DFT results

We ran HSE06@PBE on KAlMo$_2$O$_8$ (potassium aluminum molybdate) (P$\bar{3}$m1, trigonal) ((0001)-plane biaxial strain: +2.4%, cell clamped out of plane) and found that its computed electronic band gap is 5.63 eV.
We ran DFT (PBE) on ZrAl$_2$Sn (Pmm2, orthorhombic) (+2% uniaxial strain parallel to [100]) and found that its DOS near E$_F$ (about ±0.2 eV) is 0.435 states/eV per atom, its strain energy is 3.117 meV per atom and its longitudinal stress in uniaxial tension (+) or compression (−) is 2.300 GPa.
When NiCdPb$_8$ (C222, orthorhombic) is calculated with PET-OMat-S (machine-learned potential), the atomic volume is 29.9 Å³ per atom.
When Au$_2$BiAlO$_4$ (P$\bar{3}$m1, trigonal) is calculated with MACE-MPA-0 (machine-learned potential), the VRH shear modulus G is 25.37 GPa, the Young's modulus E in the Hill approximation is 70.80 GPa, the C$_{11}$ is 121.9 GPa, the C$_{12}$ is 86.13 GPa, the C$_{13}$ is 91.98 GPa and the C$_{33}$ is 317.5 GPa.
We ran PET-OMat-S (machine-learned potential) on Ba$_3$Sr$_3$Mn$_2$N$_6$ (P$\bar{6}$, hexagonal) ((0001)-plane biaxial strain: +4.5%, cell clamped out of plane) and found that its strain energy is 12.65 meV per atom and its average in-plane stress (tensile positive) is 1.660 GPa.
We ran MS2 on ScHfN2F (P-6m2) and found that its DOS near E$_F$ (about ±0.2 eV) is 0.261 states/eV per atom.
We ran DFT-LDA on Pb2Cd3ZnSe6 (P4/mmm) and found that its DOS near E$_F$ (about ±0.4 eV) is 0.240 states/eV per atom.
When ordered SnS$_{0.2}$Se$_{0.8}$ (R$\bar{3}$m, rhombohedral) (-0.5% isotropic strain within the (0001) plane) is calculated with DFT (PBEsol), the strain energy is 0.349 meV per atom and the average in-plane stress (tensile positive) is -0.403 GPa.
When IrSi$_2$ (Fm$\bar{3}$m, cubic) is calculated with optB88-vdW, the DOS near E$_F$ (about ±0.2 eV) is 0.371 states/eV per atom and the average Fermi velocity is 7.383 10⁵ m/s.
We ran DFT (PBEsol) on orthorhombic ZnB₂CSi (#31) and found that its distance from silicon to the furthest atom in its first coordination sphere is 2.103 Å.
When LaScAl$_2$O$_6$ (Imm2, orthorhombic) (+3% isotropic strain within the (010) plane) is calculated with DFT (r2SCAN), the computed minimum vertical band gap is 4.108 eV.
We ran optB86b-vdW on Pd (palladium) and found that its C$_{44}$ is 69.15 GPa. As measured, Pd (Fm-3m) has a C44 of 71.73 GPa (cubic, single crystal, 300 K).
When Fe$_2$Co$_2$Pt (I4mm, tetragonal) (lattice fixed to that of Fe$_2$Co$_2$Ni) is calculated with DFT-LDA, the DOS near E$_F$ (about ±0.2 eV) is 1.536 states/eV per atom, the spin polarization around the Fermi energy is 9.57 % and the maximum site-projected spin moment is 0.654 μ_B.
When PtPdSi$_2$ (Pmn2$_1$, orthorhombic) is calculated with DFT-LDA, the distance from palladium to the furthest atom in its first coordination sphere is 2.881 Å.
When Ni6GaAl (P4/mmm) (at 3 GPa) is calculated with DFT (PBEsol), the volume strain ε$_V$ is -1.405 %.
We ran DFT-LDA on ordered HgS$_{0.5}$Te$_{0.5}$ (P3m1, trigonal) and found that its θ$_D$^el is 127.0 K.